Calculated properties

formula	symmetry	system	theory	remark	result
AgTaO3	R-3c	+4.5% uniaxial strain along [1-100]	DFT-PBEsol	doubtful	mh* (harmonic average over directions) 1.585 m_0
wurtzite indium bismuthide	-	-	DFT-PBE	doubtful: it includes the strain energy of another functional's geometry	energy per atom referenced to the Immm structure -1.80 meV per atom
Mn1 Sb2 V1	P-3m1, no. 164	-	SevenNet-0 (machine-learned potential)	-	C44 61.57 GPa; polycrystalline Poisson's ratio ν (Hill average) 0.376
schafarzikite-type CoSb2O4	-	-	PBE+U	-	E_form -1.6 eV per atom
Cr1 N2 Zr1	P4/mmm, no. 123	-	PET-OMat-S (machine-learned potential)	-	Hill-averaged shear modulus GH 125.7 GPa; Hill Young's modulus EH 312.2 GPa; C11 369.2 GPa; C12 124.6 GPa; C13 101.9 GPa; C33 420.6 GPa
magnesium metagermanate	C2/m, no. 12	(001)-plane biaxial strain: -2%	DFT-PBEsol	-	longest Mg bond length in the first coordination shell 2.086 Å; out-of-plane strain normal to (001) 0.918 %
Li1 Na2 O6 Os2	R-3, no. 148	-	MACE-MPA-0 (machine-learned potential)	doubtful: it relaxed to a cell whose proportions differ from the given one's by over 8%	V/N 12 Å^3/atom
Au1 Cr1 O2	R-3m, no. 166	-	DFT-PBE	-	computed band gap Eg 0.6 eV